DFT results

Si6CSn2Ge3 [Cm] was studied in r²SCAN (remark: doubtful: it includes the strain energy of another functional's geometry), where its mixing energy relative to Si$_6$CSn$_5$ and Si$_6$CGe$_5$ in the Cm structure equals 33.44 meV per atom.